First-principles data

Zn2Ge in Fm-3m was studied in rSCAN (remark: doubtful: it includes the strain energy of another functional's geometry), where its formation energy from the elements equals 0.09 eV atom⁻¹.

Ba2RuPdZn in Imm2 was studied in DFT-r2SCAN (remark: doubtful), where its unit-cell parameter b equals 9.722 Å, its c lattice constant equals 5.959 Å and its ⟨d⟩ from the Ba site to its 15 NNs equals 3.556 Å.

Fe7Ru in Fm-3m was studied in DFT-HSE06, where its electronic DOS in a window of about ±0.2 eV centered on the Fermi energy equals 0.544 states/eV per atom, its spin polarization around the Fermi energy equals -70.95 % and its maximum site-projected spin moment equals 3.285 Bohr magnetons.

Within DFT-PBEsol, MnAu3In in P21/m is found to have a V/N of 17.2 Å³ per atom.

LiYbTe2 in R-3m was studied in DFT-HSE06, where its lowest zone-center optical phonon frequency (negative if imaginary) equals 93.25 cm⁻¹.

Ta3NbRu2 in P1 was studied in DFT-PBEsol, where its V/N equals 16.2 Å³ per atom.

Within DFT-PBEsol, Ba2CaRuSe6 in I4/m (under biaxial strain of -2.4% in the (001) plane) is found to have an electronic DOS in a window of about ±0.2 eV centered on the Fermi energy of 0.599 states/eV per atom, a maximum site-projected spin moment of 0.000 Bohr magnetons, an E_strain of 14.29 meV/atom and a half-trace of the in-plane stress tensor (compression negative) of -3.928 GPa.

C2H6Cl5TaSe in Cmc21 was studied in HSE06+D3(BJ) (remark: doubtful), where its me* equals 4.67 m_e.

B3 MgSe ([001]–[110] shear strain: +1.12%) was studied in DFT-HSE06, where its average nearest-neighbor distance equals 2.575 Å, its shortest Mg–X distance (X in the first shell) equals 2.575 Å and its maximum first-shell Mg–neighbour separation r_max equals 2.582 Å.

Within DFT-HSE06, CuGa2AsSe2 in I-4m2 is found to have a calculated Eg (direct) of 0.911 eV and a median energy of optical transitions of 5.041 eV.

CdZn3S3Te in R3m was studied in HSEsol, where its calculated Eg (direct) equals 1.888 eV.

Within DFT (LDA), NbCo2Pt in Fm-3m (remark: doubtful) is found to have a V/N of 12.7 Å³ per atom.